Calculated properties

Q: What does r2SCAN meta-GGA give for V_O near the SiO₂/4H-SiC(112̄0) interface (2.0 Å from interface 1 in a-SiO₂, coordinated by 2 Si) (remark: one site in one model; the same calculation in HSE06 missed its lab check)?
A: The effective correlation energy U for defect charge q = +1 is 0.10 eV.

Q: What does HISS give for a Si vacancy near the interface of SiO2 on Si(001) (model 3) (4.8 Å into the Si from interface 2, at a site bonded to 4 Si) (remark: one site in one model; a nearby site is lower; a lower state of another sort isn't counted; not converged with the cell's size; the same calculation in HSE06 missed its lab check)?
A: The effective correlation energy U for defect charge q = +1 is 0.40 eV.

Q: What does HISS give for the nitrogen-on-oxygen substitutional defect in InGaZnO₄ (amorphous) (oxygen position formerly bound to gallium (1.86 Å), zinc (1.97 Å) and indium (2.21 Å)) (remark: a learned potential made the glass; not checked against measurements, and a related check on crystals missed; a single hole may be bound too weakly; one site in one model)?
A: The effective correlation energy U is -0.14 eV.

Task: estimate the HISS result for nitrogen substituting for oxygen in amorphous indium gallium zinc oxide (In:Ga:Zn = 4:1:1) (on O site, pre-defect bond distances 1.98 Å to Ga and 2.11/2.23/2.43 Å to In) (remark: a learned potential made the glass; not checked against measurements, and a related check on crystals missed; a single hole may be bound too weakly; one site in one model).
Answer: effective correlation energy U 0.18 eV

Task: estimate the HISS result for an N vacancy near the interface of SiO2 on Si3N4 (3.6 Å into the amorphous Si3N4 from interface 2, at a site bonded to 3 Si) (remark: one site in one model; not converged with the cell's size; the same calculation in HSE06 missed its lab check).
Answer: effective correlation energy U for defect charge q = 0 1.64 eV

Task: estimate the DD-PBE0 result for N-doped amorphous Ga-Zn-O (one N_O, Ga:Zn = 2:1) (site: O, original bond lengths: O–Ga 1.85 and 2.03 Å, O–Zn 2.12 and 2.15 Å) (remark: a learned potential made the glass; not checked against measurements, and a related check on crystals missed; a single hole may be bound too weakly; one site in one model; includes a lasting rearrangement of the glass).
Answer: effective correlation energy U -0.37 eV

Task: estimate the DD-PBE0 result for N-doped amorphous In-Ga-O (one N_O, In:Ga = 1:1) (at the position of a host O atom formerly bound to In (2.05 Å), In (2.06 Å) and In (2.09 Å)) (remark: a learned potential made the glass; not checked against measurements, and a related check on crystals missed; a single hole may be bound too weakly; one site in one model).
Answer: effective correlation energy U -0.03 eV

Task: estimate the HISS result for interstitial H near the Si(001)/Al₂O₃ interface (0.2 Å into the Si from interface 2, the lower (001) face of Si against Al2O3, bonded to 1 O at charge +1, bonded to 1 Si at charge -1) (remark: one site in one model; not converged with the cell's size; its depth differs with its charge; the same calculation in HSE06 missed its lab check).
Answer: effective correlation energy U for defect charge q = 0 -1.20 eV

Q: What does HSE06 hybrid DFT give for interstitial O in amorphous In-Ga-Zn oxide (In:Ga:Zn = 1:4:1) (at a site where it rests at charge 0 as a peroxide ion, with O bonded to Ga at 1.84 Å, Zn at 2.04 Å, and O bonded to In at 2.22 Å, Ga at 2.28 Å) (remark: a learned potential made the glass; not checked against measurements, and a related check on crystals missed; a single hole may be bound too weakly; one site in one model; includes a lasting rearrangement of the glass; a lower form of another sort isn't counted)?
A: The effective correlation energy U is -1.13 eV.

Q: What does HISS give for H_i near the o-Hf₀.₅Zr₀.₅O₂(100)/a-SiO₂ interface (distance to interface 2 = 2.8 Å, in a-SiO₂, CN(O) = 1 at q = +1, CN(Si) = 1 and CN(Zr) = 1 at q = -1) (remark: one site in one model; its depth differs with its charge; the same calculation in HSE06 missed its lab check)?
A: The effective correlation energy U for defect charge q = 0 is -2.68 eV.

Task: estimate the DD-PBE0 result for molecular O₂ trapped interstitially in an amorphous In/Ga/Zn oxide, In:Ga:Zn = 10:1:1 (at a site beside a void where it rests at charge 0 as a triplet O2 molecule, with O bonded to In at 2.54 Å, and O bonded to Zn at 2.39 Å) (remark: a learned potential made the glass; not checked against measurements, and a related check on crystals missed; one site in one model).
Answer: effective correlation energy U 0.59 eV

Q: What does DD-PBE0 give for a molecule of O₂ occupying an interstice in an amorphous oxide of In and Zn in the atomic ratio 1:3 (next to a void, where at charge 0 it settles as molecular O₂ in the triplet state, both O atoms lacking bonds to metal cations) (remark: a learned potential made the glass; not checked against measurements, and a related check on crystals missed; one site in one model)?
A: The effective correlation energy U is -0.07 eV.